Simulation summary

HSE06 ΔSCF on r²SCAN+rVV10 geometries run on hydroxylated (001) face of monoclinic-phase HfO2 bearing 7.6 bridging OH groups per square nanometer, surface O atom (bonded to Hf, and to Hf of the adsorbate; 0.7 Å above the adsorbate-free surface's top heavy atom) beside the adsorbed product of the step O-H* + (O)2Hf(NMe2)2* → (O)3Hf(NMe2)* + HNMe2 (earlier: Hf(NMe2)4 binds at O-H and loses NMe2 as HNMe2, then the grafted group loses NMe2 as HNMe2 to another O-H), surface concentration Γ = 0.95 nm⁻² (remark: its lab check passed, but had no case like this; the product may have lower forms) finished: BE(O 1s) relative to E_vac of the surface prior to adsorption (single-line experimental calibration) = 534.26 eV, ΔBE(O 1s) vs. the substrate peak = -1.05 eV